{"formula": "YNiMn₂O₆", "sg": "Immm", "xc": "r²SCAN+U", "volume [Å³ per atom]": 10.2}
{"formula": "Tm₂TeO₆", "sg": "P321", "xc": "r²SCAN+rVV10", "volume [Å³ per atom]": 13.0}